{"compound": "TaW3SSe7", "space_group": "Pm", "system": "neutral Se vacancy defect (Vac_Se) (site 1 of 7), 24-atom supercell, referenced to the pure elements", "method": "rVV10", "defect formation enthalpy ΔH_f [eV]": 3.03}
{"compound": "V6Mo5Ir", "space_group": "Immm", "system": "neutral Ir-on-Mo antisite (site 2 of 3), 24-atom cell, from the pure elements", "method": "r²SCAN", "defect formation enthalpy ΔH_f [eV]": -1.24}
{"compound": "Sn3Si5C2Ge6", "space_group": "P1", "system": "neutral H interstitial defect (H_i), 32-atom supercell, referenced to the pure elements", "method": "rev-vdW-DF2", "remark": "doubtful: it includes the strain energy of another functional's geometry", "defect formation enthalpy ΔH_f [eV]": -0.80}
{"compound": "MnHgC4N4S4", "space_group": "P1", "system": "neutral N vacancy, 28-atom cell, from the pure elements", "method": "PBEsol", "remark": "doubtful: it relaxed to a cell whose proportions differ from the given one's by over 8%", "defect formation enthalpy ΔH_f [eV]": 1.94}
{"compound": "Ca3Cu2Mn2Sb4", "space_group": "P-3m1", "system": "neutral Sb vacancy defect (Vac_Sb) (3-fold site), 33-atom supercell, referenced to the pure elements", "method": "r²SCAN", "defect formation enthalpy ΔH_f [eV]": 4.05}
{"compound": "Zr3Ti4As4", "space_group": "Immm", "system": "neutral Ti-on-As antisite defect (Ti_As) (9-fold site), 33-atom supercell, referenced to the pure elements", "method": "HSE06", "remark": "doubtful: it includes the strain energy of another functional's geometry", "defect formation enthalpy ΔH_f [eV]": 3.80}
{"compound": "YIrZn", "space_group": "Cmcm", "system": "neutral Ir vacancy defect (Vac_Ir), 36-atom supercell, referenced to the pure elements", "method": "r²SCAN", "defect formation enthalpy ΔH_f [eV]": 1.76}
{"compound": "Ca2BiI", "space_group": "R-3m", "system": "neutral Bi vacancy defect (Vac_Bi), 28-atom supercell, referenced to the pure elements", "method": "PET-OMat-S (machine-learned potential)", "defect formation enthalpy ΔH_f [eV]": 2.99}